With CCSD(T)//ωB97X-D3(BJ), we obtain for the gas-phase reaction e + CoF(CO)₃ → CO⁺ + CoF(CO)₂ + 2e (remark: not checked against measurements; some of this molecule's thresholds have a large triples correction; a ground state's spin is unsure) a minimum energy thermochemically required for the reaction at 0 K of 15.01 eV.
With CCSD(T)//ωB97X-D3(BJ), we obtain for the gas-phase ion-pair formation e⁻ + Ti(OMe)4 → Ti(OMe)3⁺ + OCH3⁻ + e⁻ (remark: not checked against measurements) a minimum energy thermochemically required for the reaction at 0 K of 9.18 eV.
Calculations on the gas-phase ion-pair formation e⁻ + GeMe2(iPr) → GeMe2⁻ + iPr⁺ + e⁻ with CCSD(T)//ωB97X-D3(BJ) (remark: not checked against measurements) yield a minimum energy thermochemically required for the reaction at 0 K of 8.71 eV.
With B2GP-PLYP-D3(BJ)//ωB97X-D3(BJ), we obtain for the gas-phase dissociative electron attachment e⁻ + ZrCl4(NCMe) → ZrCl3(NCMe)⁻ + Cl (NCMe: acetonitrile) (remark: not checked against measurements) a minimum energy thermochemically required for the reaction at 0 K of 1.79 eV.